First-principles data

r²SCAN + T-matrix and Boltzmann transport run on cubic BN [F-43m], Sb substitutional on B (Sb_B), charge state +1, 1 unpaired electron, free-carrier scattering neglected, defect concentration 1 × 10²⁰ cm⁻³ (remark: this method missed its lab check on dopants that give free carriers; the defect's scattering is probably a little low; leaves out scattering by the defect's spin or reorientation) finished: mean phonon-defect scattering rate (3 THz) = 4.4 ns⁻¹, mean phonon-defect scattering rate (4 THz) = 35 ns⁻¹, mean phonon-defect scattering rate (6 THz) = 610 ns⁻¹, mean phonon-defect scattering rate (8 THz) = 97 ns⁻¹, mean phonon-defect scattering rate (12 THz) = 100 ns⁻¹, mean phonon-defect scattering rate (16 THz) = 140 ns⁻¹
PBEsol (partly with r²SCAN force constants) + T-matrix and Boltzmann transport run on beta-Si3N4 [P63/m], interstitial Al (Al_i), +3 charge state, 1 × 10²⁰ defects per cm³, excluding phonon scattering by free carriers (remark: the same calculation in r2SCAN missed its lab check on dopants that give free carriers; the defect's scattering is probably a little low; this method makes the pure crystal's conductivity far too high) finished: mean phonon-defect scattering rate (2 THz) = 0.80 ns⁻¹, mean phonon-defect scattering rate (3 THz) = 7.1 ns⁻¹, mean phonon-defect scattering rate (4 THz) = 130 ns⁻¹, mean phonon-defect scattering rate (6 THz) = 89 ns⁻¹, mean phonon-defect scattering rate (8 THz) = 95 ns⁻¹, mean phonon-defect scattering rate (12 THz) = 74 ns⁻¹